CdZnSi2P4 [I-4] by GW (G0W0@r²SCAN) → theoretical Eg (direct) 2.25 eV, Z factor at the valence band edge 0.77, quasiparticle weight at the conduction band minimum 0.80, theoretical band gap in the presence of spin-orbit coupling 2.24 eV, theoretical smallest same-k valence-to-conduction gap with SOC 2.24 eV
YbCu2Mo3O12 [#11] by HSE06 → theoretical Eg (direct) 0.57 eV